Computed values

When Na₃CuAgAuC₆ (Cm) is calculated with r2SCAN+SOC, the average electron effective mass is 0.32 m_0. We ran PBEsol on Pb₄SSe₂Te (R3m) (remark: doubtful: the gap is so narrow that the bands may be inverted) and found that its average electron effective mass is 0.11 m_0. We ran r2SCAN on Ag₂HgSnS₄ (I4̄2m) and found that its average electron effective mass is 0.07 m_0. When Cu₂InGaO₄ (C2/m) is calculated with r2SCAN, the average electron effective mass is 0.47 m_0. We ran PBEsol on B5N4Sb (I-4) (remark: doubtful) and found that its average electron effective mass is 0.33 m_0. When NaCaP (F4̄3m) is calculated with SCAN, the average electron effective mass is 0.65 m_0. When BaAsH (P2₁/m) is calculated with r2SCAN, the average electron effective mass is 0.45 m_0. When Ba₂ZnO₂Br₂ (C2/m) is calculated with PBEsol, the average electron effective mass is 0.38 m_0. When Sb₂PS₂ (C2/m) is calculated with rVV10 (remark: doubtful: the gap is so narrow that the bands may be inverted), the average electron effective mass is 0.19 m_0. When InAl₆N₇ (R3m) is calculated with PBEsol, the average electron effective mass is 0.37 m_0. When Mg₂Zn₃STe₄ (R3m) is calculated with PBEsol+U, the average electron effective mass is 0.17 m_0. When MgScNO (Pmma) is calculated with r2SCAN, the average electron effective mass is 0.74 m_0. We ran r2SCAN on AgBSnO₄ (I4̄) and found that its average electron effective mass is 0.35 m_0. We ran r2SCAN on Li2YSbTeSe3 (Pm) and found that its average electron effective mass is 0.34 m_0. When AgCuSc₂S₄ (I4̄2m) is calculated with r2SCAN, the average electron effective mass is 1.51 m_0. We ran r2SCAN+D4 on CdZn₃Se₃Te (P3m1) (remark: doubtful: the gap is so narrow that the bands may be inverted) and found that its average electron effective mass is 0.10 m_0. When CsTlBa₂Br₆ (R3) is calculated with r2SCAN-L, the average electron effective mass is 1.12 m_0. We ran LDA on TiSiC₂ (P3m1) (remark: doubtful) and found that its average electron effective mass is 0.24 m_0. We ran r2SCAN on Na₂MgZnSTe₂ (Cm) and found that its average electron effective mass is 0.21 m_0. When Rb₂LiLuF₆ (Fm3̄m) is calculated with TASK, the average electron effective mass is 0.56 m_0. We ran PBEsol on Ca₂SiGe₃O₁₀ (P1̄) and found that its average electron effective mass is 0.36 m_0. We ran PBEsol on InAl₄P₄As (R3m) and found that its average electron effective mass is 0.33 m_0. We ran r2SCAN on Sc2CuAgSe4 (Cm) (remark: doubtful) and found that its average electron effective mass is 0.89 m_0. We ran LDA on KBiW₂O₈ (I4̄) and found that its average electron effective mass is 0.96 m_0. We ran HSE06 on HgZnSeTe (Cc) and found that its average electron effective mass is 0.07 m_0. We ran r2SCAN on InGa₃Se₄Te₂ (Cm) and found that its average electron effective mass is 0.16 m_0. We ran LDA on LuRhH₆ (R3̄m) and found that its average electron effective mass is 0.48 m_0. We ran LDA on Cu₂Ga₂Se₂TeS (C2) and found that its average electron effective mass is 0.06 m_0. When Ba3Sc4O9 (R-3) is calculated with r2SCAN+D3(BJ) (remark: doubtful: the cell's symmetry or starting geometry may have kept it from a lower structure), the average electron effective mass is 1.80 m_0. We ran TASK on Sb2O2S (C2/c) and found that its average electron effective mass is 0.41 m_0. We ran PBEsol on K₃Na₃H₄F₂ (Cm) and found that its average electron effective mass is 0.62 m_0. When Pb₄S₂SeTe (I4̄2m) is calculated with r2SCAN, the average electron effective mass is 0.41 m_0.